Calculated properties

In3Al2As4Sb [Imm2], (100) surface, 8.5 Å film by HLE16 → E_vac − E_CBM 4.68 eV
monoclinic Mo2N3(010) slab [Cm], 12.8 Å slab by DFT-HSE06 → E_vac − E_CBM 4.06 eV
monoclinic ZnCd3S3Te(010) slab [Cm], 10.3 Å slab by DFT-r2SCAN → E_vac − E_CBM 3.92 eV
Ga2In2Se3Te, neutral Se vacancy (site 2 of 3) in a sheet, 32-atom simulation cell by DFT-r2SCAN (remark: doubtful) → E_vac − E_CBM 4.50 eV
PdCl2, sheet by TASK → E_vac − E_CBM 5.39 eV
rhombohedral AgKF6(11-20) slab [R-3m], 7.7 Å slab by DFT-PBEsol → E_vac − E_CBM 8.07 eV
KNa2P [Pmmn], (010) surface, 9.6 Å film by DFT-HSE06 → E_vac − E_CBM 1.94 eV
tetragonal InScYN3(100) slab [P4/nmm], 8.3 Å slab by DFT-HSE06 → E_vac − E_CBM 3.31 eV
trigonal Zn3HgS3Te(11-20) slab [P3m1], 8.0 Å slab by EV93 → E_vac − E_CBM 3.49 eV
NiCl2 [P63mc], sheet, 1 layer by r2SCAN+rVV10 → E_vac − E_CBM 4.92 eV
rhombohedral CuNiF6(11-20) slab [R-3], 4.9 Å slab by DFT-HSE06 → E_vac − E_CBM 8.27 eV
CaCuSb [P63/mmc], (11-20) surface, 6.6 Å film by DFT-PBEsol → E_vac − E_CBM 3.81 eV
monoclinic Al3YO6(001) slab [C2/c], 10.2 Å slab by DFT-r2SCAN → E_vac − E_CBM 2.07 eV
monoclinic PdAg2F4(010) slab [P2_1/c], 13.1 Å slab by OFR2 → E_vac − E_CBM 4.56 eV
trigonal SrSbAsO6(11-20) slab [P312], 5.1 Å slab by DFT-PBEsol → E_vac − E_CBM 3.77 eV
tetragonal V2BiYO8(100) slab [I-4m2], 10.8 Å slab by LDA+U → E_vac − E_CBM 4.60 eV
orthorhombic Zn2MgS2Te(100) slab [Imm2], 8.0 Å slab by HISS → E_vac − E_CBM 3.01 eV
trigonal Cd3MgSeTe3(11-20) slab [P3m1], 11.3 Å slab by r2SCAN+D4 → E_vac − E_CBM 3.81 eV
PdLi2I6, K atom occupying a Li lattice site in a sheet, site fraction 1/8 by DFT-r2SCAN → E_vac − E_CBM 5.51 eV
cubic IrPTe(001) slab [P2_13], 9.0 Å slab by DFT-r2SCAN → E_vac − E_CBM 4.66 eV
monoclinic TiZrHf2S8 [Pm], isolated sheet, 1 monolayer by rev-vdW-DF2 → E_vac − E_CBM 5.75 eV
rhombohedral MnS2 [R-3m], isolated sheet, 1 monolayer by r2SCAN+rVV10 → E_vac − E_CBM 5.44 eV
rhombohedral MgCa4Te5(11-20) slab [R-3m], 8.8 Å slab by DFT-HSE06 → E_vac − E_CBM 2.45 eV
Sb2SeTe2, isolated sheet by rVV10 → E_vac − E_CBM 4.74 eV